crystal  symmetry  case  method  remark  result  observed
CsHgInCl6  No. 149  -  HSE06  -  calculated min. direct gap 4.197 eV; modulus of rigidity (Hill average) 4.54 GPa; VRH Young's modulus 12.60 GPa; elastic stiffness constant C11 30.13 GPa; elastic stiffness constant C12 19.40 GPa; elastic stiffness constant C13 13.90 GPa  -
ordered Al0.75Ga0.25PS3Se  No. 1  -  HSE06  -  calculated min. direct gap 3.249 eV; median energy of optical transitions 7.184 eV  -
Cs2CaZn2S4  No. 12  -  PBEsol  -  calculated min. direct gap 2.538 eV  -
Mg2BeZn2Te5  No. 119  -  MN15  -  calculated min. direct gap 3.797 eV  -
SrBi2TiO6  No. 146  -  LDA+U  -  calculated min. direct gap 2.783 eV  -
ZnTe (zinc telluride)  No. 136  -  r2SCAN  -  calculated min. direct gap 2.026 eV  ZnTe (F-43m): band gap 2.26 eV (bulk)
LiAgB2S4  No. 82  -  PBEsol  -  calculated min. direct gap 2.364 eV  -
Mg2Hg3ZnS6  No. 156  -  HSE06  -  calculated min. direct gap 1.483 eV; harmonic mean of the directional hole effective masses 0.440 m0  -
CaAgAuSiTe3Se  No. 1  -  r2SCAN  -  calculated min. direct gap 1.122 eV  -
ordered Al0.5Ga0.5N  No. 156  -1.2% uniaxial strain along [0001]  PBEsol  -  calculated min. direct gap 2.934 eV  -
CuGaTe2 (copper gallium ditelluride)  No. 6  -0.8% biaxial strain in the (001) plane  HSE06+D3(BJ)  doubtful  calculated min. direct gap 0.948 eV  unstrained CuGaTe2 (chalcopyrite, I-42d): band gap 1.24 eV (direct)
Mg7S2Se2Te3  R3m  -0.75% biaxial strain in the (11-20) plane  HSE06  -  calculated min. direct gap 2.349 eV; total energy per atom referenced to zero strain 0.785 meV per atom; mean in-plane stress σ_∥ (positive = tensile) -0.578 GPa  -
HgZnTe2  P63mc  -  PBE0  -  calculated min. direct gap 1.504 eV  -
C3Cl3N3  No. 15  -  HSE06+D3  -  calculated min. direct gap 5.535 eV; harmonic mean of the directional hole effective masses 2.011 m0  -
Rb2SBr4  No. 139  -  rSCAN  -  calculated min. direct gap 2.116 eV  -
alpha-silver antimony disulfide  No. 15  -2.4% biaxial strain in the (100) plane  HSE06@PBE  -  calculated min. direct gap 2.274 eV  unstrained AgSbS2 (miargyrite, C2/c): band gap 1.7 eV